DFT results

When CsAsBr4 (space group P-1) is calculated with hybrid DFT (HSE06), the computed least direct gap is 3.47 eV.
We ran DFT (r2SCAN) on the (100) surface of YIrAl (space group Pnma) and found that its work function is 2.84 eV.
When Pt₃Bi₄Te₂ (space group P31m, #157) is calculated with DFT (PBEsol), the bulk modulus is 53 GPa.
When Au(TeO₃)Cl (space group P-1, #2) is calculated with r2SCAN+rVV10, the magnetic moment is 0.00 μB per atom.